Computed values

When HfV6Sn6 (P6/mmm) is calculated with optB88-vdW, the density of states within about 0.4 eV of the Fermi level is 0.670 states/eV per atom.

We ran DFT (LDA) on Co substituting for Ni in RhNiSi2 (P4mm) (25% Co) and found that its density of states within about 0.4 eV of the Fermi level is 0.523 states/eV per atom.

We ran DFT-PBEsol on hexagonal Co₃N and found that its density of states within about 0.4 eV of the Fermi level is 1.242 states/eV per atom, its spin polarisation near the Fermi level is -43.45 % and its largest spin moment on one atom is 0.849 μB.

We ran DFT-r2SCAN on La₂OsFeSi₄ (Pm) and found that its density of states within about 0.4 eV of the Fermi level is 0.529 states/eV per atom.

We ran DFT-r2SCAN on the neutral Al_{In} defect in ordered ZrIn₀.₅Al₀.₅ (P4/mmm) (calculated in a cell of 32 atoms) (remark: doubtful: the average over energy may be far from the value at the Fermi level itself, and can even change the other way) and found that its density of states within about 0.4 eV of the Fermi level is 0.632 states/eV per atom.

When the neutral Nb_{Mo} defect (next to 6 Nb and 2 Ti) in TiNb₅Mo₆ (Immm) (calculated in a cell of 24 atoms) is calculated with DFT-PBEsol, the density of states within about 0.4 eV of the Fermi level is 0.887 states/eV per atom.

When the Zn_{Hf} defect in rock-salt HfC (Fm-3m) (1/16 substitution) is calculated with rVV10, the density of states within about 0.4 eV of the Fermi level is 0.232 states/eV per atom.

We ran DFT-PBEsol on Pd₈PtTe₆ (Pm) (intermediate defect pair) and found that its density of states within about 0.4 eV of the Fermi level is 0.525 states/eV per atom and its interaction energy of the pair (negative for attraction) is -0.002 eV.